Computed values

Sc4GeN3 [P63/mmc] by r²SCAN → incompressibility 162 GPa
Cd2SnSiAs4 [I-4] by r2SCAN+rVV10 → enthalpy of formation -0.18 eV atom⁻¹
TiSBr [Pmmn] by r²SCAN → first peak position above the first inflection point 2.1 eV
CoTa3S6 [P6322] by r2SCAN+rVV10 → atomic volume 17.1 Å3/atom
CaNi3 [R-3m] by r2SCAN, for the best-conducting or the mean polarisation → lowest plasmon energy for the most conductive or the average polarisation 9.27 eV
Zn3Al2Te6 [C2] by HSEsol → magnetic moment per atom 0.00 μ_B/atom
Eu2RhH6 (211) surface [Fm-3m] by r²SCAN → surface formation energy 0.75 J/m²
AgIn2AsS2 [I-4m2] by HSEsol, of the electrons alone, at long wavelengths → birefringence Δn 0.104, refractive index 2.780
Nb2CuSi2 [P4/mbm], spin-orbit: if heavy by r²SCAN → logarithmic average phonon frequency ω_log 12.7 meV, clean-limit London penetration depth (r2SCAN, with any spin-orbit correction) 73 nm, coherence length ξ of the defect-free superconductor from r2SCAN, with any correction for spin-orbit interaction 18 nm, superconducting gap variation across the Fermi surface (r2SCAN, SOC-corrected where applicable) 54 %, λ_ep⟨(ħω)²⟩ in r²SCAN, including any correction for spin–orbit coupling 447 meV²
Ba6SnO2 [C2/m] by r2SCAN+rVV10 → atomic volume 41.0 Å3/atom
9R-BaGeO3 [R-3m] by r²SCAN → magnetic moment per atom 0.00 μ_B/atom
NdGaC [C2/m] by r²SCAN → incompressibility 83 GPa
Ba2Ag2Sn [C2/c], (010) surface by r2SCAN+rVV10 → E_vac − E_F 2.74 eV
CaScTl [Pnma], no spin by r²SCAN → enthalpy of formation -0.40 eV atom⁻¹
CsRbO6 [I4/mcm] by r2SCAN+rVV10 → atomic volume 19.1 Å3/atom
BaRh3Ga2 (21-30) surface [P6/mmm] by r²SCAN (remark: perhaps lowered by a distortion) → surface formation energy 1.41 J/m²
Sc4Sb3Te [P63/mmc] by r2SCAN+rVV10 → enthalpy of formation -1.21 eV atom⁻¹
LaZnPO [P4/nmm] by r²SCAN → enthalpy of formation -2.10 eV atom⁻¹
Cd3I2 [C2/m] by r2SCAN+D4 → atomic volume 34.0 Å3/atom
AgCuAl2Se4 [I-42m] by r²SCAN → r2SCAN electronic dielectric constant 6.61
HfTa5Nb6 (123) surface [Immm] by r²SCAN → surface formation energy 2.29 J/m²
Mg3Ag6Zn [P4mm] by r²SCAN → incompressibility 81 GPa
CdAlSbTe [R3m] by HSEsol, of the electrons alone, at long wavelengths → birefringence Δn 0.038, refractive index 2.954
SrAs2O6 [P63/mcm] by HSE06 → enthalpy of formation -1.82 eV atom⁻¹